formula, symmetry, system, method, remark, static dielectric constant
Na₂AuH₅, I4mm, -, DFT-r2SCAN, -, 7.7
KAgO₂, C2/c, -, DFT-r2SCAN, -, 6.2
BaZrN2, P4/nmm, at 8 GPa, BLYP, doubtful, 27.7
ordered Mg₀.₈Zn₀.₂S₀.₄Se₀.₆, Imm2, +1.5% biaxial strain in the (001) plane, DFT-PBEsol, -, 7.7
ScAgSeTe, R3̄m, at 1 GPa, DFT-PBEsol, doubtful, 25.3
CsBrF₂, Pnnm, +0.5% biaxial strain in the (010) plane, DFT-r2SCAN, -, 5.2
YScCu2O2S2, P4mm, -, DFT-PBEsol, doubtful: two programs disagree under PBEsol, 30.9
RbBa₂O₆At, R3̄, -, DFT-PBEsol, -, 12.8